First-principles data

Q: What does r2SCAN+rVV10//rev-vdW-DF2 give for the reaction RuO2* → RuO* + O* on Ru(0001) precovered with 5.9 I per nm² (1.02 nm² cell) (remark: this method puts whole depositions too far uphill)?
A: The reaction energy (each species adsorbed separately) is -0.69 eV.

Task: estimate the rev-vdW-DF2//r2SCAN+rVV10 result for the reaction O-H* + HfCp(NMe2)3 → O-Hf(C5H5)(NMe2)2* + HNMe2 (HfCp(NMe2)3 = (cyclopentadienyl)tris(dimethylamido)hafnium) at a full inhibitor layer of pyrrole (bound by pyrrole + OH* → C4H4N* + H2O; 3.3 per nm²) on OH-terminated amorphous HfO₂ (6.7 OH nm⁻²) (simulation cell cross-section 1.19 nm²) (remark: not checked against measurements; a surface atom is drawn up, over an unknown barrier; one patch of a glass that a learned potential made; other bonds change too).
Answer: reaction energy (from the separated reactants to the adsorbed products) -0.09 eV and reaction energy (from the separated reactants to the separated products) -0.15 eV

Q: What does r2SCAN+rVV10 give for the reaction HfCp2Cl2 → C10H9Cl2Hf* + H* (by C-H scission; HfCp2Cl2 = dichlorobis(cyclopentadienyl)hafnium) on bare copper(111) (simulation cell cross-section 0.88 nm²) (remark: not checked against measurements)?
A: The reaction energy (from the separated reactants to the adsorbed products) is -0.90 eV.

Q: What does optB88-vdW//rev-vdW-DF2 give for scission of surface-bound Ir(CH₂CHCH₂)(CO)₂ into surface-bound Ir(CO)₂ and CH₂CHCH₂ on the Al/Ir termination of IrAl(110) (remark: this method puts whole depositions too far uphill)?
A: The reaction energy (each species adsorbed separately) is -0.12 eV.

Q: What does r2SCAN+rVV10//rev-vdW-DF2 give for the bond-breaking step that turns adsorbed Al(CH₃)₂Cl₂ into adsorbed Al(CH₃)₂Cl plus chlorine adatom on Al/Rh-terminated RhAl(110) (remark: this method puts whole depositions too far uphill)?
A: The reaction energy (each species adsorbed separately) is -0.53 eV.

Q: What does rev-vdW-DF2 give for scission of surface-bound AlH₂(CH₃) into surface-bound AlH₂ and CH₃ on the Al/Sc termination of Al₃Sc(111) (remark: this method puts whole depositions too far uphill)?
A: The reaction energy (each species adsorbed separately) is 0.19 eV.

Task: estimate the HSE06-D3(BJ)//r2SCAN+rVV10 result for the reaction [C4H9S]* + MoO2Cl2 → Cl* + [C4H9S]MoO2Cl at a full inhibitor layer of butanethiol (bound by BuSH + OH* → C4H9S* + H2O; 4.1 per nm²) on OH-terminated a-WO₃ (4.1 OH/nm²) as a model for tungsten native oxide (simulation cell cross-section 1.46 nm²) (remark: not checked against measurements; one patch of a glass that a learned potential made; the separated products may be too high).
Answer: reaction energy (from the separated reactants to the separated products) 0.38 eV

Task: estimate the HSE06-D3(BJ)//r2SCAN+rVV10 result for the reaction AlH3(NMe3) → AlH3* + NMe3 (AlH3(NMe3) = trihydrido(trimethylamine)aluminium) on methylated amorphous SiO2 (a model of SiOCH), with 2.8 Si-CH3 and 1.4 OH per nm² (1.45 nm² cell) (remark: not checked against measurements; one patch of a glass that a learned potential made; the slab may have a lower form).
Answer: reaction energy (from the separated reactants to the adsorbed products) -0.16 eV, reaction energy (from the separated reactants to the separated products) 0.37 eV and desorption energy of the gaseous product 0.53 eV

Task: estimate the RPBE//r2SCAN+rVV10 result for the reaction SiH3(NiPr2) → C6H16NSi* + H* (by C-H scission; SiH3(NiPr2) = (diisopropylamino)silane) on bare molybdenum(110) (simulation cell cross-section 1.12 nm²) (remark: not checked against measurements).
Answer: reaction energy (from the separated reactants to the adsorbed products) -0.81 eV

Task: estimate the optB88-vdW//r2SCAN+rVV10 result for the reaction O-H* + Hf(NMe2)4 → O-Hf(NMe2)3* + HNMe2 (with further changes of bonds; Hf(NMe2)4 = tetrakis(dimethylamido)hafnium) on SiC (4H polytype, (0001) surface, one OH bound to each top Si) (simulation cell cross-section 0.98 nm²) (remark: not checked against measurements; includes a surface proton's move; on the hexagonally stacked one of this polytype's two terraces).
Answer: reaction energy (from the separated reactants to the separated products, with the surface annealed) -3.11 eV

Task: estimate the r2SCAN+rVV10 result for the reaction Be (adatom) + In (top layer) → Be (top layer) + In (adatom) (an adatom's exchange into the top layer) on bare InN(112̄0) (periodic surface cell, 1.40 nm²) (remark: not checked against measurements).
Answer: reaction energy -1.75 eV and reaction energy (to the product, at the best site found) -2.13 eV

Q: What does r2SCAN+rVV10//rev-vdW-DF2 give for the reaction SiBr* → Br* + Si* on Si-terminated Mo₃Si(110) (remark: not checked against measurements)?
A: The reaction energy (each species adsorbed separately) is -0.21 eV.